PBEsol predicts that neutral germanium on the silicon site (site 1 of 3) in ordered Ge$_{0.75}$Si$_{0.25}$ (space group P3m1) (Ge-rich limit, 36-atom supercell) (remark: doubtful: it includes the strain energy of another functional's geometry) has a formation energy of 0.05 eV.
PBE gives Al substituting for Si in MnP-type NiSi (space group Pnma) (1 in 16) a density of states within about 0.4 eV of the Fermi level of 0.287 states/eV per atom.
r2SCAN gives silicon-site tin in B20 CoSi (substituted fraction x = 1/16) a substitution energy of 2.62 eV.
r2SCAN predicts that the (110) surface plane of intermetallic PdSn$_{4}$ (space group Ccce) (film 8.6 angstroms in thickness) has a work function of 4.31 eV.
MS2 gives rocksalt HfC a density of states within about 0.2 eV of the Fermi level of 0.131 states/eV per atom.
r2SCAN+rVV10 predicts that A15 Nb$_{3}$Au has a bulk modulus of 199 GPa.
HSE03 gives the (100) surface plane of indium gallium arsenide (In$_{2}$GaAs$_{3}$) (space group I-4m2) (film 8.4 angstroms in thickness) a calculated band gap of 1.39 eV.
r2SCAN gives KBiS2 (space group R-3m) a highest zone-centre vibration of the computed cell of 254.2 cm⁻¹.
PBE predicts that the (001) surface plane of intermetallic PtPd$_{2}$ (space group I4/mmm) (film 11.9 angstroms in thickness) has a mean distance to the nearest neighbour of 2.776 Å, a distance between the film's outermost nuclei of 9.776 Å and a shortest distance between two atoms of 2.771 Å.
LAK predicts that cobalt-site gold in intermetallic TiNbCo$_{4}$ (space group F-43m) (substituted fraction x = 1/16) (remark: doubtful: it includes the strain energy of another functional's geometry) has a substitution energy of 0.47 eV.
r2SCAN gives neutral interstitial copper in sodium tin oxide (Na$_{4}$SnO$_{4}$) (space group P-1) (36-atom supercell, referenced to the pure elements) (remark: doubtful: it includes the strain energy of another functional's geometry) a formation energy of 2.71 eV.
LDA gives antimony-site lead in SbVS$_{4}$ (space group P-6m2) (substituted fraction x = 1/4) a density of states within about 0.4 eV of the Fermi level of 0.620 states/eV per atom, a spin polarisation near the Fermi level of -5.74 % and a largest spin moment on one atom of 0.267 μB.